Calculated properties

beta-gallium oxide, substitutional Ir on the Ga site (Ir$_{\mathrm{Ga}}$), charge +2, spin 1, on the Ga site with 6 O at a mean 2.00 Å, about Cs symmetry, nucleus: Ir with 6 O at 1.91 to 2.01 Å, part of the defect and with the most spin
functional: PBEsol on HSE06 geometries
remark: transition-metal guests' couplings missed their lab check; the orbital term is left out, and may be large; the isotropic part lacks core polarization
anisotropic ¹⁹³Ir hyperfine constant b (A∥ = a + 2b): 9.47 MHz